Simulation summary

[LDA] RbKSe5(010) (Cm), thickness t = 21.0 Å (remark: doubtful: the cells may differ in a second way, such as a distortion that only some of them made, so their differences needn't come from the stated change): VBM depth below vacuum = 4.41 eV